[DD-PBE0 on HSE06 geometries] 4H-SiC [P63mc], vanadium (V, which isn't a vacancy) on Si's site next to interstitial H, 4H polytype, charge -2, spin 1, on the quasi-cubic site of Si, about Cs symmetry, nucleus: Si with 4 C at 1.83 to 1.90 Å, 3.16 Å from the atom with the most spin, mean of 3 alike (remark: the isotropic part lacks core polarization): ²⁹Si Fermi contact term = -16.7 MHz, anisotropic HF interaction constant b for ²⁹Si (defined by A∥ = a + 2b) = -0.64 MHz
[r²SCAN on HSE06 geometries] diamond cubic Si [Fd-3m], Bi_Si-Vac_Si associate, charge +1, spin 1, about Cs symmetry, nucleus: Si with 3 Si at 2.34 to 2.36 Å and 1 Bi at 2.74 Å, 4.5 Å from the atom with the most spin, mean of 2 alike (remark: the ground state is unsure; the isotropic part lacks core polarization): ²⁹Si Fermi contact term = -33.2 MHz, anisotropic HF interaction constant b for ²⁹Si (defined by A∥ = a + 2b) = -7.16 MHz